Relaxed structures from a DFT study of these cases:
- Nb in place of one Ti atom 1.3 Å below the Al-terminated Al3Ti(110) surface
- Nb in place of one Ti atom 4.0 Å below the Al-terminated Al3Ti(110) surface

They can include metastable forms, forms that only their symmetry keeps from distorting, and reference structures, such as a clean host or a free molecule. Many lattices were held, and may come from another functional. Learned potentials proposed many of the starting structures, and made any amorphous part.

A slab (42 Al, 1 Nb and 11 Ti atoms), relaxed in rev-vdW-DF2 with the first 18 atoms held:
54
Lattice="9.1961 0 0 -4.0263 7.6053 0 0 0 24.3" pbc="T T F"
Al 4.598 0 5.5
Al 6.992 1.268 5.5
Al 0.191 2.535 5.5
Al 2.585 3.803 5.5
Al 4.979 5.07 5.5
Al -1.823 6.338 5.5
Ti 0 0 6.854
Al 2.394 1.268 6.854
Ti 4.789 2.535 6.854
Al -2.013 3.803 6.854
Ti 0.381 5.07 6.854
Al 2.776 6.338 6.854
Al 4.598 0 8.209
Al 6.992 1.268 8.209
Al 0.191 2.535 8.209
Al 2.585 3.803 8.209
Al 4.979 5.07 8.209
Al -1.823 6.338 8.209
Al 0.001 0 9.567
Ti 2.395 1.268 9.635
Al 4.789 2.535 9.563
Ti 7.182 3.802 9.636
Al 0.381 5.069 9.567
Ti 2.776 6.338 9.628
Al 4.597 0.001 10.933
Al 6.992 1.269 10.933
Al 0.191 2.535 10.937
Al 2.585 3.801 10.933
Al 4.98 5.07 10.933
Al -1.822 6.338 10.937
Ti 9.195 0 12.274
Al 2.392 1.266 12.327
Ti 4.789 2.535 12.263
Al -2.011 3.804 12.327
Ti 0.382 5.071 12.274
Al 2.776 6.337 12.301
Al 4.593 0.013 13.627
Al 6.984 1.278 13.627
Al 0.19 2.536 13.643
Al 2.593 3.792 13.627
Al 4.983 5.057 13.627
Al -1.824 6.339 13.643
Nb 2.775 6.338 15.007
Ti 2.397 1.269 15.055
Ti 7.179 3.801 15.056
Al 0.016 0.009 15.183
Al 4.788 2.535 15.201
Al 0.364 5.062 15.183
Al 6.998 1.264 16.27
Al 0.19 2.535 16.297
Al 2.578 3.807 16.269
Al 4.978 5.078 16.269
Al -1.823 6.338 16.297
Al 0.571 7.598 16.269

A slab (42 Al, 1 Nb and 11 Ti atoms), relaxed in rev-vdW-DF2 with the first 18 atoms held:
54
Lattice="9.1961 0 0 -4.0263 7.6053 0 0 0 24.3" pbc="T T F"
Al 4.598 0 5.5
Al 6.992 1.268 5.5
Al 0.191 2.535 5.5
Al 2.585 3.803 5.5
Al 4.979 5.07 5.5
Al -1.823 6.338 5.5
Ti 0 0 6.854
Al 2.394 1.268 6.854
Ti 4.789 2.535 6.854
Al -2.013 3.803 6.854
Ti 0.381 5.07 6.854
Al 2.776 6.338 6.854
Al 4.598 0 8.209
Al 6.992 1.268 8.209
Al 0.191 2.535 8.209
Al 2.585 3.803 8.209
Al 4.979 5.07 8.209
Al -1.823 6.338 8.209
Al 0 -0.001 9.563
Ti 2.39 1.265 9.63
Al 4.789 2.535 9.552
Ti -2.008 3.806 9.63
Al 0.383 5.071 9.563
Ti 2.776 6.338 9.628
Al 6.997 1.26 10.937
Al 0.192 2.535 10.934
Al 2.582 3.812 10.937
Al 4.975 5.078 10.937
Al -1.821 6.338 10.934
Al 0.577 7.598 10.937
Ti 0.005 0.002 12.267
Al 2.386 1.262 12.321
Nb 4.789 2.535 12.263
Al -2.003 3.807 12.321
Ti 0.378 5.068 12.267
Al 2.776 6.338 12.328
Al 6.996 1.262 13.64
Al 0.191 2.535 13.637
Al 2.582 3.808 13.64
Al 4.977 5.076 13.64
Al -1.823 6.338 13.637
Al 0.575 7.6 13.64
Ti 2.393 1.267 15.033
Ti -2.013 3.802 15.033
Ti 2.775 6.337 15.052
Al 0 0 15.192
Al 4.788 2.535 15.17
Al 0.38 5.069 15.192
Al 4.595 0.004 16.287
Al 6.988 1.27 16.288
Al 0.189 2.534 16.288
Al 2.586 3.799 16.288
Al 4.979 5.065 16.288
Al -1.824 6.337 16.288
